FePt$_5$ in P4/mmm, tetragonal | MACE-MPA-0 (machine-learned potential) | compression modulus: 248 GPa
Pb$_6$SiGeO$_2$ in P4/mmm, tetragonal | PBEsol | compression modulus: 63 GPa
TiTcPdAl in F$\bar{4}$3m, cubic | r2SCAN | compression modulus: 200 GPa
BaSrGe$_2$Se$_4$ in P2/m, monoclinic, lattice fixed to that of BaSrSn$_2$Se$_4$ | PBEsol | compression modulus: 34 GPa